Simulation summary

RPBE//rev-vdW-DF2 gives O adatom on the Mo(321) surface with an initial C6H6 areal density of 1.2 nm⁻² (A = 1.67 nm²) (remark: the same calculation in rev-vdW-DF2 missed its lab check on clean surfaces; the clean surface's cell may differ in width) a ΔΔE_ads vs. clean surface (positive = weaker binding) of -0.24 eV.